Simulation summary

gadolinium-doped wurtzite GaN (16.7% of cation sites), (0001) film, +3% epitaxial strain, one Ga40Gd8N48 SQS supercell / r²SCAN+rVV10 / mean Bader charge on Ga atoms: 1.62 e / mean Bader charge on Gd atoms: 1.93 e / mean Bader charge on N atoms: -1.67 e